r²SCAN run on ordered Y2HfAs2.5P0.5 (Cm) finished: mean atomic volume = 22 Å³/atom
LDA run on NaMoO3F (P21/m), (0 1 0) surface, 3.7 Å thick finished: VBM depth below vacuum = 8.3 eV
r²SCAN run on PbCd3Se2S2 (Pmm2) finished: CBM effective mass = 0.25 m_e
rev-vdW-DF2 run on Hf2TiSnTe2S6 (Pm) finished: DOS within ~0.4 eV of EF = 0.240 states/eV per atom, ΔH_mix relative to Hf2TiSnS8 (P2/m) and Hf2TiSnTe8 (P2/m) = -6.178 meV per atom
HSE06 run on chalcopyrite-type ZnSiP2 finished: theoretical largest gap near EF = 1.995 eV, theoretical HOMO-LUMO energy gap ΔEHL = 1.995 eV; vs experiment: band gap = 2.07 eV (chalcopyrite, pseudodirect)
rSCAN run on pyrite-type CdO2, N substitutional on O, site fraction 1/16 finished: M_tot per cell = 1 μ_B, max. atomic spin moment ms = 0.395 μ_B
r²SCAN run on La2AgSi (P21/m), (010) surface, 8.8 Å film finished: DOS within ~0.2 eV of EF = 0.946 states/eV per atom
BLYP run on Hf-Cu-Zn compound HfCu4Zn (F-43m), Ti substitutional on Hf, site fraction 1/4 finished: DOS within ~0.4 eV of EF = 0.372 states/eV per atom